Simulation summary

| Formula | Space group | Case | observed | Method | Remark | Result |
|---|---|---|---|---|---|---|
| spinel magnesium indium selenide | - | Sb at the Se position (Sb$_{Se}$), doped with 3.12% antimony | - | DFT-PBEsol | - | total magnetization of the cell 1 μB; largest on-site spin moment 0.226 μB |
| BaRh2P2 | I4/mmm | Ir substituting for Rh, 1 in 10 | - | N12 | - | substitution energy 0.24 eV |
| MgZr3N | Cmcm | Ti substituting for Zr (15-fold site), 1 in 18 | - | PET-MAD-S 1.6 (machine-learned potential) | - | substitution energy 0.35 eV |
| CuIrS$_2$(100) slab | C2/m, No. 12 | 11.7 Å thick film | - | hybrid DFT (HSE06) | - | avg. NN distance r$_{NN}$ 2.300 angstrom; z$_{max}$ − z$_{min}$ of the slab's atomic positions 10.72 angstrom; min. internuclear distance 2.201 angstrom |
| ZnAl4As4Se | R3m | (11-20) surface, 6.0 Å film | - | MACE-MPA-0+D3(BJ) (machine-learned potential) | - | E$_{surf}$ 0.83 J/m^2 |
| TaRh6Pt5 | Cmmm | Ag substituting for Pt (site 2 of 3), 1 in 15 | - | DFT (r2SCAN) | - | unit-cell parameter a 3.890 angstrom; lattice constant b 11.66 angstrom; unit-cell edge length c 7.756 angstrom; average bond length at the dopant site (12 nearest neighbors) 2.759 angstrom; change in average atomic volume 0.255 % |
| AlCoCu$_4$Ru$_2$ | R3m, No. 160 | Pd at the Ru position (Pd$_{Ru}$) (next to 3 Al, 1 Co, 7 Cu and 3 Ru), 1 of 8 replaced | - | DFT (r2SCAN) | - | substitution energy -0.91 eV |
| Au$_3$GaInSb(001) slab | P2$_1$/m, No. 11 | 8.1 Å thick film | - | r2SCAN+D3(BJ) | - | vacuum work function 4.29 eV |
| CdTe$_2$Zn(110) slab | Pmc2$_1$, No. 26 | 3.8 Å thick film | - | HSE12 | - | conduction band minimum below the vacuum level 3.02 eV |
| hafnium trisulphide | P2$_1$/m, No. 11 | Lu at the Hf position (Lu$_{Hf}$), 1 of 8 replaced | - | TASK | doubtful: the moment doesn't fit the electron count, so bands are partly filled on this k-mesh | total magnetization of the cell 0.897 μB; largest on-site spin moment 0.079 μB |
| stannite Cu2HgGeS4 | I-42m | Ag substituting for Hg, 1 in 4 | undoped Cu2HgGeS4 (high-temperature orthorhombic, Pmn21): band gap = 1.6 eV | hybrid DFT (HSE06) | - | calculated largest gap near E$_F$ 1.190 eV; calculated gap between the highest occupied and lowest unoccupied levels 0.000 eV |
| B$_2$CdGeO$_6$ | R-3, No. 148 | Sb at the Cd position (Sb$_{Cd}$), 1 of 4 replaced | - | DFT-PBEsol | - | substitution energy 2.93 eV |
| Br$_5$Cs$_2$FRe(100) slab | I4mm, No. 107 | 14.9 Å thick film | - | DFT (r2SCAN) | not the ground state | E$_{surf}$ 0.11 J/m^2 |
| NaAsS2 | C2/c | (001) surface, 8.2 Å film | - | hybrid DFT (HSE06) | - | E$_{surf}$ 0.11 J/m^2 |
| Cd$_3$PbS$_4$ | Cm, No. 8 | - | - | PET-MAD-S 1.6 (machine-learned potential) | - | volume 25.9 A^3/atom |
| eulytite (bismuth orthosilicate) | - | vanadium at the Si position, 1 of 6 replaced | - | r2SCAN+D3(BJ)-ATM | - | total magnetization of the cell 1 μB; largest on-site spin moment 0.751 μB |